Calculated properties

[r²SCAN] Ru7RhGe12 (space group P2_12_12, orthorhombic): density = 9.17 g/cm³, decomposition energy (negative if stable) = 19 meV per atom, cohesive energy = 5.13 eV/atom, density of states at the Fermi energy = 0.28 per eV per atom
[r²SCAN] CsTa2WSi6N12 (space group P-62m): density = 5.93 g/cm³, decomposition energy (negative if stable) = 8 meV per atom, cohesive energy = 6.18 eV/atom, density of states at the Fermi energy = 0.11 per eV per atom
[r2SCAN+U] YBi3O6 (space group P-1, triclinic): density = 8.14 g/cm³, decomposition energy (negative if stable) = 67 meV per atom
[r²SCAN] Ba2Ir5Ga2 (space group R-3m, rhombohedral): density = 13.40 g/cm³, decomposition energy (negative if stable) = 96 meV per atom, cohesive energy = 5.43 eV/atom, density of states at the Fermi energy = 0.42 per eV per atom